formula & symmetry & system & functional & remark & result \\
\hline
the reaction cyclo[CH(CH2CH3)CH2CH2CH2CH2]* → cyclo[C(CH2CH3)CH2CH2CH2CH2]* + H* on Si-terminated CoSi2(111) & - & - & RPBE//rev-vdW-DF2 & the reactant is unbound in this method, so this means little & activation energy from the adsorbed reactant 1.55 eV \\
Ta/NiSi(010), MnP-type substrate, one adsorbed Ta atom per cell & - & A = 114 Å² per surface cell & r2SCAN & not checked against measurements & k∥-conserving fraction of electron reflection 0.37; interband share of electron reflection 0.61 \\
SiO2 on the polar faces of GaN & - & O atom (bonded to 2 Si at 1.60 to 1.61 Å with an angle of 152°; 5.2 Å into the amorphous SiO2 from the interface at the N face (000-1) of GaN) in a stack & PBEsol ΔSCF on HSE06 geometries & atoms' shifts narrowly missed their lab check; one small model of the interface & O 1s core-level shift with respect to the mean binding energy in the a-SiO$_{2}$ interior -0.06 eV; initial-state shift ΔE$_{B}$ of the O 1s level relative to its mean in the interior of the amorphous SiO$_{2}$ -0.16 eV; O 1s binding-energy shift due to final-state effects (reference: average line inside the amorphous SiO$_{2}$ film) 0.10 eV \\
diamond cubic elemental silicon & - & substitutional Co atom (Co$_{\mathrm{Si}}$), N↑ − N↓ equivalent to 1 μB at q = 0 and 2 μB at q = -1 & HSE06 & may be a broken-symmetry spin state; such barriers missed their lab check, and real ones can be far lower & Marcus barrier for electron capture in charge state 0 0.46 eV; Marcus activation energy for hole capture by the defect in charge state -1 0.38 eV \\
Ti,C-codoped wurtzite AlN with 2.08% of the cation sites occupied by Ti and 2.08% of the anion sites by C & - & fully relaxed, single Al$_{47}$TiCN$_{47}$ SQS, single domain & r2SCAN & not checked against measurements & elastic constant C$_{11}$ 401 GPa; elastic constant C$_{12}$ 139 GPa; elastic constant C$_{13}$ 106 GPa; elastic constant C$_{33}$ 373 GPa; elastic constant C$_{44}$ 122 GPa \\
the aqueous reaction H2O2 + SiH(OH)2(SiH3) → H2O + SiH(OH)2(OSiH3) & - & undissociated molecules at 1 mol/L in pure water, no explicit solvent & ωB97M-V/C-PCM//B3LYP-D4 & checked against only a few measurements & Gibbs free energy of reaction at 25 °C -551.4 kJ mol⁻¹ \\
Al(C2H5)(acac) adsorbed on Al/Sc-terminated Al3Sc(111) & - & acac: acetylacetonate & r²SCAN+rVV10//rev-vdW-DF2 & the same calculation in rev-vdW-DF2 missed its lab check & formation energy relative to Al(s), CH$_{4}$(g), H$_{2}$O(g) and H$_{2}$(g) 4.30 eV \\
cyclo[CCH(O)CHCHCHCH$_{2}$]_ads → cyclo[CCH(O)CHCHCHCH]_ads + H_ads at the rhodium (211) surface & - & - & harmonic transition-state theory on rev-vdW-DF2 & this method missed its lab check on barriers & decadic logarithm of the forward rate coefficient in s⁻¹ at 200 °C 7.1; decadic logarithm of the forward rate coefficient in s⁻¹ at 300 °C 8.2; decadic logarithm of the forward rate coefficient in s⁻¹ at 400 °C 9.0; log10 of the backward rate constant in site⁻¹ s⁻¹ at 300 °C and unit coverages 4.2 \\
Cd2 Lu1 & No. 191 & monocrystalline with (10$\bar{1}$1) top facet, current flow in the plane of that facet and normal to [$\bar{1}$2$\bar{1}$0], zero surface specularity & PBEsol + a Boltzmann size-effect model & not checked against measurements; its bulk resistivity comes from a calculation that missed its lab check; the phonons aren't converged; the lattice has imaginary phonons at 295 K in one or more functionals & resistivity at 295 K for a film thickness of 5 nm 30.8 micro-ohm cm; resistivity at 295 K for a film thickness of 10 nm 23.1 micro-ohm cm; resistivity at 295 K for a film thickness of 20 nm 19.3 micro-ohm cm \\
interstitial H in amorphous In-Ga oxide (In:Ga = 1:2) & - & 180-atom sample no. 1 & r2SCAN & a learned potential made the glass; not checked against measurements; the RPA puts such levels lower in energy & conduction band minimum minus the (+1/-1) transition level from the lowest formation energy over sites in each charge state (only the hydride included for -1) -0.83 eV; thermodynamic (+1/-1) level measured downwards from the conduction band minimum, with the site optimized separately for each charge state -0.57 eV \\
hydroxylated monoclinic HfO$_{2}$($\bar{1}$11) with terminal and bridging OH densities of 2.3 and 2.3 nm⁻² respectively & - & band of the skeletal bend at Hf bonded to F and six O (mixed with the skeletal bend at W bonded to five F and two O; Hf-O stretch of OH bonded to two Hf; the 3rd highest in wavenumber of 4 such; 2 modes per cell) at the reacting site after the step O-H* + WF6 → O-WF5* + HF, simulation cell of 1.3 nm² & PBEsol & not checked against measurements; the product may have lower forms; less sure, as it couples to atoms that were held & absolute IR intensity A per cell (E-field perpendicular to the surface) 23 km/mol \\
4H-SiC (P63mc) with a substitutional P concentration of 3.0×10²¹/cm³ (6.25% of Si lattice sites) & - & periodic supercell, dopant charge state q = 0, k site next to 4 C, undoped r2SCAN cell parameters, site point group 3m, SOC not included & LAK on r²SCAN geometries & not checked against measurements; another form is close in energy, and other methods may prefer it & E$_{F}$ − E$_{C}$ (rigid-band approximation, undoped host at the same electron concentration) 0.533 eV; N(E$_{F}$) of the undoped host with rigid bands filled to the same electron concentration 1.1e+22 per eV per cm³ \\
two-atom system of uncharged Si and V in free space & - & lowest-energy electronic state found & scalar-relativistic r²SCAN & - & E(next) − E(lowest) for the electron configurations found at R = 1.4 Å 0.39 eV; E(next) − E(lowest) for the electron configurations found at R = 1.5 Å 0.72 eV; E(next) − E(lowest) for the electron configurations found at R = 1.6 Å 0.72 eV; E(next) − E(lowest) for the electron configurations found at R = 1.8 Å 0.79 eV; E(next) − E(lowest) for the electron configurations found at R = 2 Å 0.33 eV \\
bare (111) face of copper & - & reaction HfCp2Me2 → C12H15Hf* + H* (by C-H scission; HfCp2Me2 = bis(cyclopentadienyl)dimethylhafnium), 0.88 nm² supercell, gas pressure 10 Pa & transition-state theory on rev-vdW-DF2//r²SCAN+rVV10 & this method missed its lab check on sticking probabilities; assumes that the H is carried off; with estimated vibrations & log₁₀ of the net reaction rate per surface site (s⁻¹) at 150 °C, side reactions ignored -9.1; log₁₀ of the net reaction rate per surface site (s⁻¹) at 250 °C, side reactions ignored -7.7; log₁₀ of the net reaction rate per surface site (s⁻¹) at 350 °C, side reactions ignored -6.8; log₁₀ of the net reaction rate per surface site (s⁻¹) at 450 °C, side reactions ignored -6.1 \\
α-cristobalite SiO$_{2}$(101) surface with 4.9 single silanol groups per nm² & - & Zr atom (bonded to 4 Cl, and to 2 O of the surface) of intact adsorbed ZrCl4, adsorbed at a surface density of 0.61 × 10¹⁴ per cm² & PBEsol ΔSCF on r²SCAN+rVV10 geometries & not checked against measurements; less sure for a transition metal in a compound & ΔBE(Zr 3d5/2) vs. gas-phase ZrCl$_{4}$ (reference Zr bonded to 4 Cl) -1.26 eV \\
hafnium zirconate & No. 7 & interstitial H (H$_{\mathrm{i}}$), polar orthorhombic phase, Hf and Zr in alternate (001) planes, charge 0, spin 1/2, about C1 symmetry, nucleus: O with 2 Hf at 2.12 to 2.27 Å and 2 Zr at 2.14 to 2.22 Å, 2.22 Å from the atom with the most spin & r²SCAN on HSE06 geometries & this charge is never the stable one; in a test radical the isotropic part was over 25% off the all-electron value & ¹⁷O Fermi contact term -16.0 MHz; anisotropic ¹⁷O hyperfine coupling constant b (A∥ = a + 2b) -6.40 MHz \\
two-atom system of uncharged Cu and Hf in free space & - & lowest state found, head-on (180° c.m. scattering), c.m. energies & scalar-relativistic r²SCAN & not checked against measurements; lacks spin-orbit coupling, which matters here & internuclear separation at closest approach for E = 1 eV 1.833 Å; internuclear separation at closest approach for E = 3 eV 1.723 Å; internuclear separation at closest approach for E = 10 eV 1.528 Å; internuclear separation at closest approach for E = 30 eV 1.312 Å; internuclear separation at closest approach for E = 100 eV 1.068 Å \\
surface monovacancy on (111)-oriented bcc W & - & ideal bulk termination & RPBE & not checked against measurements; this ideal face wouldn't be stable in equilibrium & bulk-referenced formation energy 0.72 eV \\
gaseous Zr(CF3)(OMe)3 & - & name: trimethoxo(trifluoromethyl)zirconium & ωB97X-D3(BJ) & - & Zr–C distance (center to ligand) 2.328 Å; Zr–O distance (center to ligand) 1.912 Å; carbon–zirconium–oxygen angle 105 degrees; O–Zr–O valence angle 114 degrees \\
the gas-phase dissociative ionization e⁻ + MoCp2H → MoCp2 + H⁺ + 2 e⁻ & - & - & r²SCAN-D4//ωB97X-D3(BJ) & not checked against measurements & thermochemical threshold E$_{th}$(0 K) 16.27 eV \\
cyclo[C(CHCH$_{2}$)CHCHCHCHCH]* on Ru(10$\bar{1}$1) & - & - & detailed balance with unit sticking on rev-vdW-DF2 & this method missed its lab check on binding energies & log10 of the desorption rate constant in s⁻¹ at 200 °C -23.5; log10 of the desorption rate constant in s⁻¹ at 300 °C -16.0; log10 of the desorption rate constant in s⁻¹ at 400 °C -10.7 \\
Cu(111) (clean) vs. a-HfO$_{2}$ (6.7 OH nm⁻²) & - & initial uptake of HfI4 after the inhibitor acetylacetone (enol) (100 Pa; a layer with a one-molecule gap in each cell wherever it stays), precursor pressure of 10 Pa & transition-state theory on optB88-vdW//r²SCAN+rVV10 (no better than guessing on published processes) & r2SCAN+rVV10 missed its lab check on sticking probabilities; first steps on ideal surfaces, not a film's selectivity; one patch of a glass that a learned potential made; this approach missed its lab check on selectivity; uptake on Cu(111) may be too high; uptake on HfO2 is rough & log10(R_Cu(111)/R_HfO$_{2}$) for uptake at 250 °C 3.6; log10(R_Cu(111)/R_HfO$_{2}$) for uptake at 350 °C 3.1 \\
Mo(110): AlH$_{2}$(N(CH$_{3}$)$_{2}$)* -> AlH(N(CH$_{3}$)$_{2}$)* + H* & - & - & harmonic transition-state theory on r²SCAN+rVV10//rev-vdW-DF2 & the same calculation in rev-vdW-DF2 missed its lab check on barriers; a bond is so stretched that an adsorbate may be little more than its pieces & log10 of the backward rate constant in site⁻¹ s⁻¹ at 300 °C and unit coverages 10.5 \\
Σ = 11 (332) symmetrical [1$\bar{1}$0] tilt boundary in f.c.c. silver & - & - & PBEsol + Landauer transport & the same calculation in r2SCAN missed its lab check & RA 0.185 fΩ m²; mean probability of electron backscattering at the interface 13.8 %; Landauer conductance per unit cross-sectional area 0.7456 ×10¹⁵ S/m² \\